* BaMnS2 in Pnma, (132) surface: r2SCAN+rVV10 surface energy 0.75 J/m2
* Pd₂Ga intermetallic in Pnma, orthorhombic, (100) surface plane: DFT (r2SCAN) surface energy 1.51 J/m2
* Sc₂ZnSi₂ (scandium zinc silicide) in C2/m, monoclinic, (201̄) surface plane: DFT (r2SCAN) surface energy 1.20 J/m2
* BaMg₅Au₂ intermetallic in Immm, orthorhombic, (103) surface plane: DFT (r2SCAN) surface energy 0.65 J/m2
* BaZrTe3 in Pnma, (001) surface: DFT (r2SCAN) surface energy 0.39 J/m2
* Nb₃AuZn intermetallic in P2₁3, cubic, (211) surface plane: DFT (r2SCAN) surface energy 2.13 J/m2
* Nb₅N₆ (niobium nitride) in P6₃/mcm, hexagonal, (112̄0) surface plane: DFT (r2SCAN) surface energy 2.25 J/m2
* TiMo7 in Im-3m, (310) surface: DFT (r2SCAN) surface energy 3.29 J/m2
* CaGdPd₂As₂ (calcium gadolinium palladium arsenide) in Pmn2₁, orthorhombic, (011) surface plane: DFT (r2SCAN) surface energy 0.93 J/m2
* Na2H4Te2O7 in P-1, (011) surface: r2SCAN+rVV10 surface energy 0.44 J/m2
* TbMn₄Si₂ (terbium manganese silicide) in P4₂/mnm, tetragonal, (221) surface plane: DFT (r2SCAN) surface energy 1.62 J/m2
* YMoB₄ (yttrium molybdenum boride) in Pbam, orthorhombic, (010) surface plane: r2SCAN+rVV10 surface energy 3.04 J/m2